| crystal | system | method | remark | result |
|---|---|---|---|---|
| amorphous InGaZnO4 with 6.9 OH per nm² | surface O atom (bonded to H and In, and to Al of the adsorbate; 0.3 Å above the adsorbate-free surface's top heavy atom) beside the adsorbed product of the step O-AlMe2* + H2O → O-AlMe(OH)* + CH4 (earlier: AlMe3 monomer binds at O-H and loses Me as CH4), coverage 0.86 per nm² | HSE06 ΔSCF on r2SCAN+rVV10 geometries | its lab check passed, but had no case like this; one small patch, and a learned potential made the glass; the surface is metastable, as it has a lower form; the product may have lower forms | O 1s core-level binding energy (CLBE, from the surface's pre-adsorption vacuum level, aligned to one measured peak) 536.97 eV; O 1s CLS relative to the substrate component 2.43 eV |
| Si(100)-(2×1), with one Cl on each dimer atom | (dimethylamino)trimethylsilane adsorbed, 1.18 nm² cell | r2SCAN+rVV10 | not checked against measurements | molecular ΔE_ads (negative for binding) -0.47 eV |
| single Cu adatom on bare rutile TiO2(110) | - | r2SCAN+rVV10 | this method missed its lab check on metal adatoms; may depend on the cell and k-mesh; depends on the slab's thickness | energy of adsorption from the free atom (negative for stable adsorption) -2.102 eV |
| a-SiO₂ (4.1 Si-CH₃/nm²) | reaction Mo(CO)6 → Mo(CO)5* + CO, 1.45 nm² of surface per supercell | r2SCAN+rVV10 | may include the release of crowding strain; one patch of a glass that a learned potential made; the slab may have a lower form | bond distance of the new Mo-O bond in the final state 2.46 Å |